Calculated properties

According to r2SCAN+rVV10, C4H12AuN [P4/nmm] has a CBM effective mass of 1.20 m_0. At the r²SCAN level, CsBaB$_3$O$_6$ [P321, no. 150] shows a CBM effective mass of 0.57 m_0.